| crystal | case | theory | remark | ¹⁷O NMR quadrupolar coupling parameter C_Q [MHz] | asymmetry η_Q of the quadrupole coupling tensor |
|---|---|---|---|---|---|
| InGaZnO4 (amorphous, low density, 5.24 g/cm³) | O atom (bonded to 3 Ga at 1.84 to 1.93 Å), defect-free, melt-quenched sample 3 | r²SCAN | such values missed their lab check; a learned potential made the glass | 5.86 | 0.59 |